Calculated properties

## SnPbRb₂GeSe₄ (Cm, monoclinic)
HSE06 results
mean nearest-neighbour (NN) distance of tin for a coordination number of 3: 2.741 Å
mean nearest-neighbour (NN) distance of germanium for a coordination number of 3: 2.580 Å

## ordered Sn₀.₅Ge₀.₅B₂O₃F₂ (Cm, monoclinic)
r2SCAN+rVV10 results
mean nearest-neighbour (NN) distance of tin for a coordination number of 3: 2.278 Å
mean nearest-neighbour (NN) distance of germanium for a coordination number of 3: 2.064 Å

## ordered Sn₀.₈₇₅Ge₀.₁₂₅Te (Cm, monoclinic)
rev-vdW-DF2 results
mean nearest-neighbour (NN) distance of tin for a coordination number of 3: 3.020 Å
mean nearest-neighbour (NN) distance of germanium for a coordination number of 3: 2.818 Å

## Sn2GeCl8 (P21/c)
r2SCAN+rVV10 results
mean nearest-neighbour (NN) distance of tin for a coordination number of 3: 2.635 Å
mean nearest-neighbour (NN) distance of germanium for a coordination number of 3: 2.282 Å